Simulation summary

sX-LDA predicts that Na2AgTl3S6 (sodium silver thallium sulfide) (C2/m, no. 12) has a calculated direct gap Eg,dir of 0.913 eV.